Simulation summary

CaCd₂As₂ in P-3m1, #164, biaxially strained by -1.5% in the (0001) plane
functional: GGA-PBE
E_strain: 4.508 meV atom⁻¹
mean in-plane normal stress in the tension-positive convention: -1.828 GPa

rutile hafnium dioxide
functional: MACE-MPA-0 (machine-learned potential)
ΔE relative to Pca21: -3.73 meV atom⁻¹

KLaMn₂O₆ in P4/mmm, #123, collinear AFM, moments changing sign from one (001) plane to the next
functional: GGA-PBEsol
mean atomic volume: 10.8 Å^3/atom

Sr₂SiN₂Cl₂ in C2/m, #12
functional: DFT-LDA
harmonic mean of the directional hole effective masses: 1.450 m₀

TaIrAl₂ in I-4m2, #119, in the TaNiAl₂ lattice
functional: GGA-PBEsol
density of states at the Fermi level: 0.545 states/eV per atom
average band velocity magnitude at E_F: 3.627 10⁵ m/s

tetragonal BFO
functional: rev-vdW-DF2
remark: not the ground state
a-axis length: 3.727 Å
c: 4.811 Å
density ρ: 7.774 g cm⁻³
average nearest-neighbour interatomic distance: 1.993 Å
lab value: BiFeO3 (R3c): density 8.37 g/cm³

InBAlAs₃ in Cm, #8
functional: PET-OMat-S (machine-learned potential)
mean atomic volume: 21.6 Å^3/atom

SnSi₄Ge₅ in R3m, #160, +1.6% uniaxial deformation along [0001]
functional: GGA-PBEsol
mean lateral strain ε_lat: -0.319 %

Ge₄Si in C2/m, #12, (100) plane strained biaxially by +1.6%, remaining dimensions unchanged
functional: PET-OMat-S (machine-learned potential)
E_strain: 5.503 meV atom⁻¹
mean in-plane normal stress in the tension-positive convention: 2.309 GPa

InNa₃Se₂ in Pmmm, #47
functional: DFT-LDA
remark: without LO-TO splitting
highest Γ-point phonon frequency: 303 cm⁻¹

MoNbN₂ in P-6m2, #187, +0.8% uniaxial deformation along [0001]
functional: GGA-PBE
DOS near E_F (about ±0.2 eV): 0.486 states/eV per atom
average band velocity magnitude at E_F: 3.722 10⁵ m/s
E_strain: 1.062 meV atom⁻¹
uniaxial tensile stress (negative in compression): 4.101 GPa

Ge₂Bi₂Te₅ in Cm, #8
functional: GGA-PBE
a-axis length: 13.86 Å
lattice parameter b: 6.206 Å
c: 9.777 Å
density ρ: 6.562 g cm⁻³
average nearest-neighbour interatomic distance: 2.880 Å
conventional unit-cell parameter β: 133.7 deg
lab value: Ge2Bi2Te5 (trigonal, P-3m1): density 7.28 g/cm³ (87 K, from X-ray cell)